Calculated properties

Calculations on Pb5SeTe4 (space group C2/m) with DFT-LDA (remark: doubtful) yield an effective mass of electrons of 0.12 m_e. Calculations on ordered Rb1.25Li0.75O (space group P-43m, #215) with r²SCAN yield an effective mass of electrons of 0.43 m_e. With GGA-PBEsol, we obtain for ZnPb2HgS4 (space group P-42m) an effective mass of electrons of 0.29 m_e. Calculations on CaPb2SnTe4 (space group P4/mmm, #123) with HSE yield an effective mass of electrons of 0.14 m_e. With MGGAC, we obtain for ScAlPAs (space group P-4m2, #115) an effective mass of electrons of 0.53 m_e. With r²SCAN, we obtain for Mg2CuGaSe4 (space group I-42m) an effective mass of electrons of 0.17 m_e. With GGA-PBEsol, we obtain for Sr6Se3TeS2 (space group C2/m, #12) (remark: doubtful) an effective mass of electrons of 0.38 m_e. With r²SCAN, we obtain for Sc3InO6 (space group P-3m1, #164) an effective mass of electrons of 0.52 m_e. Calculations on Li2TeBr4I2 (space group I4/m, #87) with r²SCAN yield an effective mass of electrons of 0.51 m_e. With r²SCAN, we obtain for ZrGeO4 (space group Cmmm, #65) an effective mass of electrons of 0.40 m_e. With SOGGA, we obtain for ordered InP0.6As0.4 (space group I-4m2, #119) (remark: doubtful: the gap is so narrow that the bands may be inverted) an effective mass of electrons of 0.02 m_e. With r²SCAN, we obtain for BeCdGe2As4 (space group I-4) an effective mass of electrons of 0.21 m_e. With AM05, we obtain for Sr2Ag2AsPO8 (space group Amm2, #38) an effective mass of electrons of 0.39 m_e. With r2SCAN+D3(BJ), we obtain for Cd4Hg2Se2TeS3 (space group C2) an effective mass of electrons of 0.07 m_e. With TASK, we obtain for BaSrBr2I2 (space group Imma) an effective mass of electrons of 0.51 m_e. With r²SCAN, we obtain for ordered In0.5Al0.25Ga0.25Se (space group C2, #5) an effective mass of electrons of 0.36 m_e. Calculations on RbBaCO3F (space group P-6m2, #187) with r²SCAN yield an effective mass of electrons of 0.58 m_e. With r2SCAN+D3(BJ), we obtain for Sr2As2O2TeSe2 (space group C2/m, #12) (remark: doubtful) an effective mass of electrons of 0.26 m_e. With DFT-LDA, we obtain for ordered CuAlS1.5Te0.5 (space group C2, #5) an effective mass of electrons of 0.27 m_e. With r²SCAN, we obtain for WMo2S5Se (space group P3m1) an effective mass of electrons of 0.63 m_e. With r²SCAN, we obtain for Cd2ZnSeTe2 (space group I-4m2, #119) an effective mass of electrons of 0.10 m_e. Calculations on Al2S2Se (space group Imm2, #44) with HLE16 yield an effective mass of electrons of 0.42 m_e. With GGA-PBEsol, we obtain for CsAgTe (space group P63/mmc) an effective mass of electrons of 0.07 m_e. Calculations on LaGaTeSe (space group Pmc21) with LMBJ yield an effective mass of electrons of 0.66 m_e. With HSE, we obtain for Mg2CdSnS4 (space group R3m, #160) an effective mass of electrons of 0.30 m_e. Calculations on LiScC (space group F-43m, #216) with DFT-LDA yield an effective mass of electrons of 0.78 m_e. With HSE06+D3(BJ), we obtain for ordered Al0.25Ga0.75Se2 (space group P1, #1) an effective mass of electrons of 0.31 m_e. With DFT-LDA, we obtain for ZrTeS4 (space group P2/m) (remark: doubtful) an effective mass of electrons of 0.27 m_e. Calculations on BaCuO4 (space group P-1) with r²SCAN (remark: doubtful) yield an effective mass of electrons of 2.34 m_e. Calculations on MgCd2Zn3S6 (space group P3m1, #156) with r²SCAN yield an effective mass of electrons of 0.20 m_e. With r2SCAN+D3(BJ), we obtain for LiGaSSe (space group Cm, #8) an effective mass of electrons of 0.48 m_e. With vdW-DF3-opt1, we obtain for HfPbGe2O8 (space group Pmmm, #47) an effective mass of electrons of 0.19 m_e.